First-principles data

Te2O3F3 in R-3 by r2SCAN+rVV10 -> single-layer ionisation potential 7.55 eV, electron affinity E_EA of the free-standing monolayer 4.11 eV, layer thickness z_max − z_min from atomic coordinates 3.08 Å, strain ε of the layer when freed from the bulk 1.0 %, bulk interlayer spacing 5.06 Å, d_min (interlayer, atom to atom) 2.75 Å